Calculated properties

Ta8W in I4/mmm was studied in r²SCAN+rVV10, where its net magnetization equals 0.00 Bohr magnetons per atom.
tetragonal YAgTe2 in P-421m, tetragonal (gap: G0W0, wavelength: 589, thickness: 500) was studied in G₀W₀@r²SCAN (with r²SCAN's spin-orbit coupling added), where its bandgap calculated with spin–orbit coupling (SOC) equals 1.67 eV and its theoretical band gap indirectness with SOC (E_dir − Eg) equals 0.03 eV.
monoclinic Ca2LaRuO6 in Pc, monoclinic was studied in HSE06 hybrid DFT, where its theoretical Eg equals 2.68 eV.
Within r²SCAN+rVV10, Sb3AsTe2 in C2/c is found to have a heat of formation of 0.05 eV atom⁻¹.